When Vac_Se^{0} in thallium arsenic selenide (Tl3AsSe3) in R3m (simulation box of 28 atoms) is calculated with r²SCAN, the mean outward shift of the defect site's first shell of neighbours is -0.145 Å and the largest shift of a host atom is 0.462 Å.